Simulation summary

Formula	Space group	Case	Theory	Result
1:2 ordered perovskite barium magnesium niobate	-	-	BLYP	lowest optical-branch frequency at the BZ center (negative for an imaginary mode) 91.48 1/cm
monoclinic scandium aluminate (ScAlO₃)	Cm, #8	under biaxial strain of -0.75% in the (100) plane	PET-OMat-S+D3(BJ) (machine-learned potential)	energy difference ΔE with respect to the unstrained lattice 0.865 meV/atom; mean in-plane stress (negative in compression) -1.632 GPa